InAl5N2As4 (Pmm2) | GGA-PBEsol | V/N: 18.6 Å^3/atom